First-principles data

* anatase titanium dioxide, Mn$_\text{Ti}$, charge -1, spin 2, about D2d symmetry, nucleus: Mn with 6 O at 1.90 to 2.02 Å, part of the defect and with the most spin: PBEsol on HSE06 geometries (remark: transition-metal guests' couplings missed their lab check; the orbital term is left out, and may be large) isotropic ⁵⁵Mn hyperfine coupling a -127 MHz, axial ⁵⁵Mn hyperfine coupling b (A∥ = a + 2b) -27.5 MHz
* magnesium oxide (MgO), Mn$_\text{Mg}$, charge 0, spin 5/2, about Oh symmetry, nucleus: Mn with 6 O at 2.16 Å, part of the defect and with the most spin: DD-PBE0 on HSE06 geometries (remark: transition-metal guests' couplings missed their lab check; the orbital term is left out, and may be large) isotropic ⁵⁵Mn hyperfine coupling a -165 MHz, axial ⁵⁵Mn hyperfine coupling b (A∥ = a + 2b) 0.00 MHz
* 3C-SiC [F-43m], Mn on Si's site, 3C polytype, charge -2, spin 5/2, about Td symmetry, nucleus: Mn with 4 C at 2.06 Å, part of the defect and with the most spin: HSE (remark: transition-metal guests' couplings missed their lab check; the orbital term is left out, and may be large) isotropic ⁵⁵Mn hyperfine coupling a -73.8 MHz, axial ⁵⁵Mn hyperfine coupling b (A∥ = a + 2b) 0.00 MHz